Computed values

Ba$_6$NiPd(10$\bar{1}$1) surface (P$\bar{3}$1c), Ba-terminated, with Ba and Ba beneath; r²SCAN; work function: 2.3 eV
CoRhAs (Pnma); r²SCAN; nearest neighbours (Co–As): 2.29 Å; nearest neighbours (Rh–As): 2.45 Å
Ba$_2$P$_7$Br(100) surface (P2$_1$/m), Ba-terminated, with Br beneath, from the bulk band edges; HSE; ionization potential: 4.2 eV
Sr$_2$AlSbO$_6$ (Fm$\bar{3}$m); r²SCAN; volume: 12 Å³ per atom
alpha-quartz SiO2 (P3221), As on Si's site next to As on Si's site; HSE (remark: the host may rearrange around As_Si–As_Si(0)); transition level above valence band (+2/0): 2.83 eV; transition level below conduction band (+2/0): 4.95 eV
β-silicon nitride, Mg$_\text{Si}$-O$_\text{i}$ pair; HSE (remark: Mg_Si–O_i(0) can rearrange into a lower defect; Mg_Si–O_i can rearrange into a lower defect); binding energy (positive if they attract) (Mg_Si(0) + O_i(0) → Mg_Si–O_i(0)): 1.40 eV
BaSeF$_6$(01$\bar{1}$2) surface (R$\bar{3}$m), F-terminated, with 2 F beneath; r²SCAN; surface energy: 0.3 J/m²
Na$_2$ReCl$_6$ (R$\bar{3}$); HSE; theoretical layer band gap: 3.22 eV